Calculated properties

At the transition-state theory on rev-vdW-DF2//r2SCAN+rVV10 level, the reaction BuSH → SH* + C4H9* (BuSH = butanethiol) on Ru(0001), with a full layer of H in fcc hollows (1.01 nm² cell, gas at 10 Pa) (remark: this method missed its lab check on sticking probabilities; the product can fall back, so it assumes a further step that takes 1 s; with estimated vibrations) shows a log10 of the net rate per site in s⁻¹ at 150 °C, for this reaction in the absence of competing ones of -15.8, a log10 of the net rate per site in s⁻¹ at 250 °C, for this reaction in the absence of competing ones of -15.4, a log10 of the net rate per site in s⁻¹ at 350 °C, for this reaction in the absence of competing ones of -15.2 and a log10 of the net rate per site in s⁻¹ at 450 °C, for this reaction in the absence of competing ones of -14.9. At the r2SCAN+rVV10 level, an unsupported 8-cation-layer (111) slab cleaved from ferroelectric o-ZrO<sub>2</sub> (Pca21) (unpassivated film, lattice optimized in the film plane, pre-relaxation areas, c is the polar axis) (remark: not checked against measurements) shows an average bond distance in metal layer 7 counting from the positively polarised surface of 2.136 angstrom and an average bond distance in metal layer 8 counting from the positively polarised surface of 2.119 angstrom. At the PBE0-D3(BJ)//ωB97X-D3(BJ) level, gaseous H3PO4 (name: phosphoric acid) (remark: not checked against measurements) shows an IP_ad of 10.35 eV. At the ωB97X-D3(BJ) level, gaseous PdO2⁻ (doublet, anion of: palladium dioxide) (remark: a ground state's spin is unsure) shows a mode 1 harmonic frequency (4 modes sorted low to high) of 118 cm^-1, a mode 2 harmonic frequency (4 modes sorted low to high) of 151 cm^-1, a mode 3 harmonic frequency (4 modes sorted low to high) of 499 cm^-1 and a mode 4 harmonic frequency (4 modes sorted low to high) of 715 cm^-1. According to r2SCAN+rVV10, FE Hf<sub>0.5</sub>Zr<sub>0.5</sub>O<sub>2</sub>(111) (Pca2_1) between (111)-oriented platinum plates with no voltage across them (6 cation planes thick, ordered alloy, fcc Pt strained to fit the film, abrupt single-domain model, polarization counted from cubic fluorite, at the interface that the polarization points away from) (remark: not checked against measurements; an electrode reconstructed) has a d(outermost film cations–first electrode plane) of 3.01 angstrom, a buckling Δz of the first electrode plane of 0.18 angstrom, an areal Bader charge density of the nearer half of the electrode of 0.43 e/nm², a mean Bader charge q<sub>Bader</sub> of the film's outermost O of -1.20 e and a maximum protrusion of film oxygen beyond the film's outermost cations of 1.09 angstrom. At the DFT-r2SCAN level, the gallium-phosphorus pair (GaSi–PSi) in low quartz (silica) (charge 0, atom: Ga with 4 O at 1.78 to 1.90 Å, part of the defect) shows a ground-state q<sub>Bader</sub>(Ga) of 2.01 e. At the LAK level, ZrNiAl (space group No. 189) (r2SCAN lattice parameters and atomic positions) shows a ballistic-limit conductance per cross-sectional area, current crossing the (0001) plane of 0.580 ×10¹⁵ S/m², a ballistic-limit conductance per cross-sectional area, current crossing the (10-10) plane of 0.108 ×10¹⁵ S/m², a ballistic-limit conductance per cross-sectional area, current crossing the (11-20) plane of 0.108 ×10¹⁵ S/m² and a ballistic-limit conductance per cross-sectional area, current crossing the (10-11) plane of 0.503 ×10¹⁵ S/m². According to r2SCAN+rVV10, polar orthorhombic ZrO<sub>2</sub> (space group 29) with a cation-site Ge fraction of 6.25% ((001)-oriented film at +2% biaxial strain, single Zr<sub>30</sub>Ge<sub>2</sub>O<sub>64</sub> special quasirandom structure) (remark: not checked against measurements) has a calculated E<sub>gap</sub> (counting any defect levels) of 4.37 eV. According to DFT-r2SCAN, O on N's site next to a vacancy of N in β-Si3N4 (space group P63/m) (in its lowest form at each charge) (remark: not checked against measurements) has a relaxation volume in charge state 0 of -0.4 Å³, a slope of the defect formation energy versus biaxial strain in the (001) plane (tensile positive) for charge state 0 of -77 meV/%, a minimum ∂E<sub>form</sub>/∂ε over orientations, uniaxial tension along [100] with lateral relaxation, charge state 0 of -179 meV/% and a strain derivative of the defect formation energy for uniaxial stress along [100] (tensile strain positive), charge state 0, maximum over defect orientations of 160 meV/%. According to r2SCAN+rVV10, the band of the rock of CH3 bonded to N (mixed with the rock of CH3 bonded to C; the lower in wavenumber of 2 such; 6 modes per cell) at the reacting site after the step Si-H* + Hf(NEtMe)4 → Si-Hf(NEtMe)3* + HNEtMe on Si(111) slab with a single H atom adsorbed on every top-layer atom (cell area 1.2 nm²) (remark: the product may have lower forms) has a lowest harmonic normal-mode frequency within the band of 1094 cm^-1, a max. harmonic freq. in the band of 1119 cm^-1, a harmonic frequency ω seen with the IR field perpendicular to the surface plane of 1113 cm^-1 and an infrared absorption wavenumber (harmonic approx., in-plane field) of 1103 cm^-1. At the optB88-vdW//rev-vdW-DF2 level, the formation of C* and CCCCC* from open-chain C6* on the Si-terminated NbSi<sub>2</sub>(10-12) slab (chain-C6: a chain of bare carbon atoms) (remark: the same calculation in rev-vdW-DF2 missed its lab check; the surface itself rearranges) shows an activation barrier relative to the adsorbed reactant of 2.08 eV. According to DD-RSH-CAM, substitutional chlorine on the nitrogen site (ClN) in boron nitride (BN) (space group No. 216) (remark: a charge may not be stable) has a charge-state transition level (0/1-) referenced to the VBM of 6.01 eV, a charge-state transition level (0/1-) under the CBM of 0.53 eV, a charge-state transition level (1-/2-) referenced to the VBM of 6.07 eV and a charge-state transition level (1-/2-) under the CBM of 0.47 eV.